{"formula": "Sr6Si2NH", "sg": "P4/m", "xc": "r²SCAN", "energy of formation [eV per atom]": -0.56}
{"formula": "KF3", "sg": "R-3m", "xc": "r²SCAN+rVV10", "energy of formation [eV per atom]": -1.61}
{"formula": "CaMoTeO6", "sg": "P-42_1m", "xc": "r²SCAN+rVV10", "energy of formation [eV per atom]": -2.17}
{"formula": "Ac3RuIr2Sn3", "sg": "P-62m", "xc": "BEEF-vdW", "energy of formation [eV per atom]": -0.64}
{"formula": "NbNiP8", "sg": "P-31c", "xc": "GGA-PBEsol", "energy of formation [eV per atom]": -0.42}
{"formula": "RbBrCl4", "sg": "C2/m", "xc": "r²SCAN+rVV10", "energy of formation [eV per atom]": -0.90}
{"formula": "Cs2TaVN4", "sg": "I-4", "xc": "LDA", "energy of formation [eV per atom]": -1.08}
{"formula": "NaPbAs", "sg": "P63mc", "xc": "r²SCAN", "energy of formation [eV per atom]": -0.35}
{"formula": "pyroxene-type BiGaO3", "xc": "r²SCAN", "energy of formation [eV per atom]": -1.69}
{"formula": "AuPH2", "sg": "I-42d", "xc": "r²SCAN+rVV10", "energy of formation [eV per atom]": -0.02}
{"formula": "RbOCN", "sg": "Cm", "xc": "r²SCAN+rVV10", "energy of formation [eV per atom]": -1.09}
{"formula": "K4P2S6", "sg": "C2/m", "xc": "r²SCAN", "energy of formation [eV per atom]": -1.04}
{"formula": "CaPd3Ga2", "sg": "P6/mmm", "xc": "r²SCAN", "energy of formation [eV per atom]": -0.81}
{"formula": "CsPbPS4", "sg": "Pnma", "xc": "r²SCAN+rVV10", "energy of formation [eV per atom]": -0.86}
{"formula": "Cs2TlBiF6", "sg": "I4/m", "xc": "r²SCAN+rVV10", "energy of formation [eV per atom]": -2.65}
{"formula": "Li2SeCl6", "sg": "C2", "xc": "r²SCAN+rVV10", "energy of formation [eV per atom]": -1.19}
{"formula": "TlF", "sg": "P-43m", "xc": "rev-vdW-DF2", "energy of formation [eV per atom]": -1.76, "lab value": "TlF (Pbcm): formation enthalpy = -1.683 eV/atom (298 K)"}
{"formula": "RbGeBr3", "sg": "Amm2", "xc": "r²SCAN+rVV10", "energy of formation [eV per atom]": -1.17}
{"formula": "Ac2Th2O6Te", "sg": "P4/nmm", "xc": "r²SCAN", "energy of formation [eV per atom]": -3.74}
{"formula": "ZnGa2P4", "sg": "C2", "xc": "r²SCAN", "energy of formation [eV per atom]": -0.42}
{"formula": "RbSbCl6", "sg": "R-3", "xc": "r²SCAN+rVV10", "energy of formation [eV per atom]": -1.35}
{"formula": "AgIn2SbBr6", "sg": "Fm-3m", "xc": "r²SCAN+rVV10", "energy of formation [eV per atom]": -0.58}
{"formula": "tetragonal LiInO2", "xc": "r²SCAN", "energy of formation [eV per atom]": -1.95}
{"formula": "BaNiO3-type BaTiS3", "xc": "r²SCAN", "energy of formation [eV per atom]": -1.94}